Calculations on a slab cut parallel to the (0001) plane of gallia (Ga2O3) (~9 Å thick) with HSE06@PBE yield a calculated energy gap of 4.6 eV.